Simulation summary

Q: What does r²SCAN give for Zr4N3 (C2/m, No. 12)?
A: The elastic constant (C11) is 377 GPa, the elastic constant (C12) is 92.4 GPa, the elastic constant (C13) is 159 GPa, the elastic constant (C22) is 415 GPa, the elastic constant (C23) is 128 GPa and the elastic constant (C33) is 349 GPa.

Task: estimate the r2SCAN+rVV10 result for C14H9Cu2N5S2 (P21).
Answer: elastic constant (C11) 55.0 GPa, elastic constant (C12) 24.4 GPa, elastic constant (C13) 16.9 GPa, elastic constant (C22) 27.7 GPa, elastic constant (C23) 13.8 GPa and elastic constant (C33) 39.9 GPa

Q: What does r²SCAN give for CaScZn4 (Pmmm)?
A: The elastic constant (C44) is 56.6 GPa, the elastic constant (C55) is 35.4 GPa and the elastic constant (C66) is 33.1 GPa.

Task: estimate the r²SCAN result for ZnTeF6 (R-3).
Answer: elastic constant (C11) 38.4 GPa, elastic constant (C12) -7.0 GPa, elastic constant (C13) 20.1 GPa, elastic constant (C33) 65.1 GPa, elastic constant (C44) 34.1 GPa and elastic constant (C14) -15.6 GPa